First-principles data

HSE06 gives Pt4NiCu3 (space group P4/mmm) ([100] axis strained uniaxially by +3%) a density of states within about 0.2 eV of the Fermi level of 0.342 states/eV per atom, a spin polarisation near the Fermi level of -10.09 % and a largest spin moment on one atom of 1.338 μB.

PBEsol gives W3Mo4 (space group Fmm2) (+0.8% uniaxial strain along [001]) a density of states within about 0.2 eV of the Fermi level of 0.580 states/eV per atom, an energy relative to the unstrained cell of 0.986 meV/atom and a uniaxial stress, positive in tension of 2.716 GPa.

mBEEF predicts that ditungsten carbide (W2C) (space group P-31m) (under biaxial strain of +2% in the (11-20) plane) has a density of states within about 0.2 eV of the Fermi level of 0.568 states/eV per atom, an energy relative to the unstrained cell of 18.39 meV/atom and a mean in-plane stress, positive in tension of 11.65 GPa.

WC predicts that BaMn2Sn2 (space group I4/mmm) has a density of states within about 0.2 eV of the Fermi level of 0.410 states/eV per atom and a largest spin moment on one atom of 3.523 μB.

OFR2 predicts that A15 Zr3Au (under biaxial strain of -1.5% in the (111) plane) has a density of states within about 0.2 eV of the Fermi level of 1.030 states/eV per atom.

HSE06 gives InGa3N2As2 (space group Cmm2) a density of states within about 0.2 eV of the Fermi level of 0.097 states/eV per atom.

r2SCAN gives diiron carbide (Fe2C) (space group I4/mcm) a density of states within about 0.2 eV of the Fermi level of 0.753 states/eV per atom, a spin polarisation near the Fermi level of -8.61 % and a largest spin moment on one atom of 2.439 μB.

v2-sregTM gives RuCrAs2 (space group Pmc21) (using the RuCrP2 cell parameters) a density of states within about 0.2 eV of the Fermi level of 0.809 states/eV per atom.

HSE06+D3(BJ) predicts that Sn3S4Te2 (space group P3m1) (biaxially strained by +2% in the (0001) plane, cell otherwise fixed) has a density of states within about 0.2 eV of the Fermi level of 0.098 states/eV per atom.

HLE17 predicts that PdWS2Se2 (space group C2/m) has a density of states within about 0.2 eV of the Fermi level of 0.587 states/eV per atom.

r2SCAN+SOC gives MgCd2Zn6 (space group C2/m) a density of states within about 0.2 eV of the Fermi level of 0.235 states/eV per atom.

PBEsol predicts that La2Fe2CoPtB4 (space group C222) (+1.5% [001] uniaxial strain, lateral dimensions fixed) has a density of states within about 0.2 eV of the Fermi level of 0.493 states/eV per atom, an energy relative to the unstrained cell of 3.103 meV/atom and a uniaxial stress, positive in tension of 4.816 GPa.